{"compound": "single oxygen vacancy with an added NH unit near the amorphous HfO₂/amorphous In₂O₃ heterointerface", "system": "2.4 Å into the a-In₂O₃ from interface 1", "method": "r²SCAN", "remark": "one site in one model; shallow levels aren't counted; the passivant doesn't stay bonded at the defect; includes a wider rearrangement of the stack; its depth differs with its charge", "stable charge state at the a-In₂O₃ VBM [e]": 4, "most stable charge state when EF lies at the CBM of a-In₂O₃ [e]": 0.00}